DFT results

* RbNa2SbO4 [I-42m], (100) facet, 11.9 Å thin film: MS-PBEl electron affinity 3.15 eV
* GeTe [R-3m], sheet, 3 layers: rVV10 electron affinity 4.35 eV [experiment: GeTe (R3m): electron affinity = 4.2 eV (2e+20 carriers per cm³, from Al-Al2O3-GeTe junction, tunnelling)]
* FeAlO4 [I4_1md], (110) facet, 8.7 Å thin film: DFT-r2SCAN (remark: not the ground state) electron affinity 7.23 eV
* Na3Sr3Sb2Bi, (10-10) film, about 14 Å thick (on the ordered crystal's own axes): HISS electron affinity 2.08 eV